Computed values

1. Si(100)-(2×1), with one Br on each dimer atom, one impact of a neutral 25 eV Ar atom, incident along the normal, on a line that passes 0.93 Å from Br 2.1 Å above the top and 0.70 Å from Si at the top, slab at 0 K, depths below the host's highest atom, negative above it: r2SCAN molecular dynamics (remark: one trajectory, not a mean) kinetic energy of the slab (at 1.2 fs) 0.00 eV, kinetic energy of the slab (at 7.1 fs) 0.00 eV, kinetic energy of the slab (at 13 fs) 0.00 eV, kinetic energy of the slab (at 19.2 fs) 0.14 eV, kinetic energy of the slab (at 26.8 fs) 3.15 eV, kinetic energy of the slab (at 28.6 fs) 4.93 eV